At the rev-vdW-DF2 level, the reaction TiCpCl3* → TiCl3* + (Cp)* on Si/Ti-terminated C54-TiSi2(131) (axes a < b < c) (remark: it probably has a faster way to split; DFT didn't follow the whole path) shows a Ti-C distance in the transition state (breaking bond) of 3.60 Å, a magnitude of the transition state's imaginary frequency (rigid slab) of 46 cm-1, a net Bader charge on the adsorbate in the transition state of -0.95 e and a zero-point correction to the forward barrier of -0.09 eV.
According to PBEsol on r2SCAN geometries, Cd incorporated on the Al sublattice (Cd_Al) in hexagonal Ti2AlC in P63/mmc (remark: not checked against measurements) has a solution energy (against bulk Cd and bulk Al) of 0.83 eV.
At the r2SCAN+rVV10 level, the etch step (*Ge)GeH2Cl + H2O(g) → *GeH + GeH2Cl(OH)(g) (H2O breaking the last Ge-Ge back bond) on (111)-oriented germanium in which every top surface atom carries one H atom (1.25 nm² cell) (remark: so low a frequency is only rough) shows a lower bound on the transition state's imaginary frequency of 98 cm-1.
At the r2SCAN+rVV10 level, the band of the rock of CH3 bonded to C (mixed with the C-C stretch of CH3 bonded to C; the 2nd highest in wavenumber of 3 such; 2 modes per cell) at the reacting site after the step O-HfCl3* + iPrOH → O-HfCl2(OiPr)* + HCl (earlier: HfCl4 binds at O-H and loses Cl as HCl) on α-cristobalite SiO2(101) surface with 4.9 single silanol groups per nm² (1.6 nm² cell) (remark: such values missed their lab check in r2SCAN+rVV10; the product may have lower forms) shows a harmonic wavenumber of the band's lowest mode of 924 cm-1 and a harmonic wavenumber of the band's highest mode of 939 cm-1.